DFT results

When gaseous ZnC10H15 in the saturated vapor over solid Zn2(C5Me5)2 (molecular crystal, space group P-1, 2 formula units per primitive cell) is calculated with r2SCAN-D4//rev-vdW-DF2 (remark: the same calculation in rev-vdW-DF2 missed its lab check on differences between like compounds; melting and decomposition are ignored; this method overstates metal-organics' vapor pressures, on average over tenfold; a very soft mode may overstate the entropy and pressure), the gas-phase mole fraction at the 1 Torr saturation temperature is 4.9e-14.